Calculated properties

formula & symmetry & case & method & remark & electron effective mass [m_e] \\
\hline
ScBr3 & Pm-3m & - & MS2 & doubtful & 0.75 \\
rhombohedral ordered Ge0.5Si0.5C & R3m & +0.8% (0001) biaxial strain & DFT-PBE & - & 0.31 \\
beta-Li3N & P63/mmc & - & DFT-PBE & - & 0.34 \\
hexagonal LiBaAs & P-6m2 & external pressure of 0.5 GPa & LDA (VWN) & - & 0.12 \\